Calculated properties

compound & functional & remark & Cahill-Pohl minimum thermal conductivity at 300 K [W/m·K] & high-temperature limit of the Cahill-Pohl minimum thermal conductivity [W/m·K] & P-wave velocity V_P [km s⁻¹] & transverse elastic wave velocity [km s⁻¹] \\
\hline
amorphous Al52B25Si23 oxide & r²SCAN+rVV10 & a learned potential made the glass & 1.2 & 1.5 & 6.58 & 3.72 \\
non-crystalline La0.5Zr0.5OxNy (N/(N+O) = 0.3) & r²SCAN+rVV10 & a learned potential made the glass & 0.81 & 0.89 & 4.95 & 2.54 \\
amorphous Si70Ca24Al6 oxynitride with 68% N & r²SCAN+rVV10 & a learned potential made the glass & 1.3 & 1.8 & 7.99 & 4.54 \\
non-crystalline Ge38In19Se43 & r²SCAN+rVV10 & a learned potential made the glass; its conductivities tend to be high & 0.41 & 0.42 & 3.17 & 1.73 \\